DFT results

transition-state theory on rev-vdW-DF2//r2SCAN+rVV10 run on amorphous SiO2 with 4.1 F per nm², etch step (*O)2SiF2 + CF3(g) → (*O)SiF2• + *OCF3 (CF3• breaking the Si-O back bond, from the O side), at a site with one Si that starts bonded to F at 1.56, F at 1.58, O at 1.60 and O at 1.61 Å, whose 1.61 Å bond breaks, 1.45 nm² cell (remark: r2SCAN+rVV10 missed its lab check on barriers; a lower path may exist; one patch of a glass that a learned potential made; one site of one small amorphous model; semilocal DFT tends to lower or remove radicals' barriers; the surface is metastable, as it has a lower form) finished: log10 of the reaction rate per free site in s⁻¹ from the gas phase at 1 Torr and 25 °C = -31.8, log10 of the reaction rate per free site in s⁻¹ from the gas phase at 1 Torr and 250 °C = -17.4, log10 of the reaction rate per free site in s⁻¹ from the gas phase at 1 Torr and 600 °C = -9.5, log₁₀[k(25 °C)/s⁻¹] for reaction from the adsorbed complex = -24.6, log₁₀[k(250 °C)/s⁻¹] for reaction from the adsorbed complex = -8.9